Calculated properties

| crystal | space group | theory | result |
|---|---|---|---|
| Ta$_2$NiSe$_6$ | No. 12 | HSE06 | theoretical band gap with spin-orbit coupling 0.00 eV |
| Mo$_2$SeS$_3$ | No. 187 | r2SCAN+rVV10 | mean Bader basin volume (Mo) 12.7 Å³; mean Bader basin volume (Se) 22.9 Å³; mean Bader basin volume (S) 21.2 Å³ |
| NpCuCl₆ | C2/m | r2SCAN+U+rVV10 | field gradient Vzz (Cu) -14.4 ×10²¹ V/m²; field gradient's asymmetry (Cu) 0.05; quadrupole coupling size (Cu) 76.5 MHz; highest NQR line (Cu) 38.3 MHz |
| Na$_6$P$_4$O$_{10}$·4H$_2$O | No. 2 | r²SCAN | gap slope with pressure 32.0 meV/GPa; theoretical gap slope with log volume -1.32 eV; theoretical least direct gap slope with log volume -1.38 eV; hydrostatic bulk modulus 41.2 GPa |
| Pd$_8$Bi$_2$Sb | No. 12 | r²SCAN | mean interband ε2 from 800 to 2500 nm 43 |
| TaVO$_4$ | No. 13 | r2SCAN+U | elastic constant (C44) 86.5 GPa; elastic constant (C55) 117 GPa; elastic constant (C66) 93.0 GPa; elastic constant (C15) -3.8 GPa; elastic constant (C25) -13.0 GPa; elastic constant (C35) -34.3 GPa |
| Ba$_2$CrTiSe$_6$ | No. 164 | r2SCAN+rVV10 | mean Bader charge (Ba) 1.51 e; mean Bader charge (Cr) 1.20 e; mean Bader charge (Ti) 1.71 e; mean Bader charge (Se) -0.99 e |
| Nb$_3$IBr$_7$ | No. 156 | HSE06 | sizes of the largest moments within atomic spheres (Nb) 0.19 μB |
| Rb$_2$NpBr$_2$Cl$_4$ | No. 139 | r2SCAN+rVV10 | net magnetic moment 0.0 μB per atom |
| Ta$_4$CuP | No. 124 | r²SCAN | states at Fermi level with spin-orbit coupling 0.73 per eV per atom; cohesive energy with spin-orbit coupling 6.61 eV/atom |
| PuGa4 | Imma | r²SCAN | colour CIELAB (L*) 85; colour CIELAB (a*) 1; colour CIELAB (b*) 0.00; colour CIELAB (C*) 1 |
| Hf2InB2 | Cmmm | r²SCAN | permittivity at 633 nm (ε1) 10; permittivity at 633 nm (ε2) 20 |